Simulation summary

1. In3AgTi4 (space group Fmmm, orthorhombic), zinc substituting for indium (ZnIn) (next to 4 Ag and 8 Ti), 1 in every 12 substituted: PBEsol D(E) averaged from about 0.4 eV below to about 0.4 eV above EF 1.029 states/eV per atom
2. AuAsS4 (space group P-1, triclinic), germanium substituting for arsenic (GeAs), 16.7% Ge substitution: LDA theoretical widest band gap in the vicinity of the Fermi level 0.741 eV, theoretical electronic gap between occupied and empty levels 0.000 eV
3. Mg2La3Au3Sn (space group Amm2), (010) surface, 6.5 Å film: r2SCAN avg. NN distance rNN 2.928 angstrom, film thickness t from the outermost nuclear positions 4.793 angstrom, minimum distance between any two atoms 2.791 angstrom
4. ZrHf2Cu6As6 (space group P-31m, trigonal): PBEsol D(E) averaged from about 0.4 eV below to about 0.4 eV above EF 0.206 states/eV per atom, ΔE_mix vs. P-3m1 Cu2HfAs2 and P-3m1 Cu2ZrAs2 0.249 meV atom⁻¹